First-principles data

A neutral sulfur-on-molybdenum antisite defect (site 1 of 2) in Mo1 S3 Te1 W1 (No. 156) (cell size N_atoms = 36) was studied in r²SCAN, where its calculated ε(lowest unoccupied) − ε(highest occupied) equals 0.000 eV.

The (0001) facet of hexagonal close-packed Ni (8.0 Å slab) was studied in WC (remark: doubtful: it includes the strain energy of another functional's geometry), where its specific surface energy equals 2.2 J/m^2. Measurements on Ni (Fm-3m) find a mean surface energy of 2.28 J/m².

Within PW91, HfTi2 (P-6m2) (remark: doubtful: it includes the strain energy of another functional's geometry) is found to have an enthalpy of formation of 0.1 eV atom⁻¹.

Within GGA-PBEsol, the (110) surface of cubic Heusler Mn3Ge (Fm-3m) (8.0 Å film) is found to have a specific surface energy of 2.6 J/m^2.

Within WC, IrCuGe2 (Pnnm) is found to have a mean density of states in a window of roughly ±0.2 eV centred on EF of 0.361 states/eV per atom.

Within GGA-PBE, the (1 1 0) facet of O1 Zn1 (No. 216) (6.5 Å slab) is found to have an electron affinity (EA) of 4.6 eV. In experiments on O1 Zn1 (P63mc), the electron affinity is 4.35 eV (approximate).

The (10-10) facet of 2H-GaP (13.3 Å slab) was studied in PW91, where its ionization potential equals 5.3 eV. In experiments on GaP (F-43m), the ionisation energy is 5.83 eV (photothreshold).

The (0 1 0) facet of C1 N2 Zr3 (No. 71) (6.9 Å slab) was studied in LDA (remark: doubtful: it includes the strain energy of another functional's geometry), where its specific surface energy equals 1.9 J/m^2.